Calculated properties

Y2MnSnO6 (R3)
functional: r²SCAN+U
modulus of the Mn atomic spin moment with SO coupling: 4.18 μ_B

orthorhombic RuZrSc (Ima2)
functional: r²SCAN
ΔHf: -0.40 eV per atom

tetragonal Ga2Y2Ca (P4/mbm)
functional: r²SCAN
3d-projected local density of states at the Fermi level per eV per calcium atom: 0.38
4d-projected local density of states at the Fermi level per eV per yttrium atom: 0.77
4s-projected local density of states at the Fermi level per eV per gallium atom: 0.007
4p-projected local density of states at the Fermi level per eV per gallium atom: 0.44

tetragonal PdK2H4 (I4/mmm)
functional: r²SCAN
volume: 18.5 Å³ per atom